Computed values

We ran rev-vdW-DF2 on neutral interstitial Zn (Zn(i)) in ordered Cd0.625Zn0.375Se in P3m1 (48 atoms per supercell, pure elements as reference) (remark: doubtful: it includes the strain energy of another functional's geometry) and found that its ΔE_f is 1.6 eV.